rhombohedral GaAl6Sb7 (R3m) by r²SCAN (remark: without LO-TO splitting) → top zone-centre optical mode 332 cm^-1
rhombohedral ordered MgSe0.5Te0.5 (R-3m) by optB88-vdW (remark: without LO-TO splitting) → top zone-centre optical mode 302 cm^-1
monoclinic Pb3Sn2HgTe6 (C2/m) by r²SCAN (remark: without LO-TO splitting) → top zone-centre optical mode 112 cm^-1
rhombohedral Na3Ag3Sb2 (R-3m), -1% strain applied along the [0001] axis by MACE-MPA-0 (machine-learned potential) (remark: without LO-TO splitting) → top zone-centre optical mode 197 cm^-1
orthorhombic Ru3CoNi2 (Pmmm) by GGA-PBEsol (remark: without LO-TO splitting) → top zone-centre optical mode 248 cm^-1
orthorhombic Zr2AuAg (Cmmm) by HSE03 (remark: without LO-TO splitting) → top zone-centre optical mode 209 cm^-1
monoclinic MgCu2SiSe3Te (Cm) by GGA-PBEsol (remark: without LO-TO splitting) → top zone-centre optical mode 390 cm^-1
tetragonal TaZrCrRu (P4mm), keeping the TaNbCrRu lattice by MACE-MPA-0 (machine-learned potential) (remark: without LO-TO splitting) → top zone-centre optical mode 253 cm^-1
TaPd (P4/nmm), -3% biaxial strain in the (001) plane by r²SCAN (remark: without LO-TO splitting) → top zone-centre optical mode 209 cm^-1
CuAu-I ordered In0.5Ga0.5As by GGA-PBEsol (remark: without LO-TO splitting) → top zone-centre optical mode 240 cm^-1
A15 Fe by HSE12 (remark: without LO-TO splitting) → top zone-centre optical mode 377 cm^-1
tetragonal MgZnGe2P4 (I-4) by PET-OMat-S (machine-learned potential) (remark: without LO-TO splitting) → top zone-centre optical mode 386 cm^-1